First-principles data

PBEsol run on diffusion of the Ti self-interstitial along the coincidence interface of C54 TiSi2(001) with Si-terminated 3C-SiC(111), matched at 3:7 surface cells, rotated by 10.7°, SiC strained by 1.6% and 1%, with a the shortest axis and c the longest (remark: the same calculation in r2SCAN missed its lab check; an idealized interface; a path might leave an antisite behind) finished: lowest-direction migration energy relative to bulk = 1.39 eV, migration barrier in the easiest direction minus the bulk's, plus the segregation energy = -0.74 eV
RPBE run on diffusion of the pair of substitutional Si and a vacancy on Ta sites along the Σ7 (21-30) twin boundary in WC-type TaN (remark: not checked against measurements; not relaxed in its magnetic state) finished: lowest-direction migration energy relative to bulk = 0.16 eV, migration barrier in the easiest direction minus the bulk's, plus the segregation energy = -1.22 eV
RPBE run on diffusion of the interstitial F along the coherent interface of C54 TiSi2(001) with O-terminated α-quartz SiO2(0001), matched at 1:1 surface cells, rotated by 0.1°, SiO2 strained by -2.9% and -3.4%, with a the shortest axis and c the longest (remark: the same calculation in r2SCAN missed its lab check; an idealized interface; some host atoms leave their sites in the lowest form) finished: lowest-direction migration energy relative to bulk = 1.41 eV, migration barrier in the easiest direction minus the bulk's, plus the segregation energy = -2.27 eV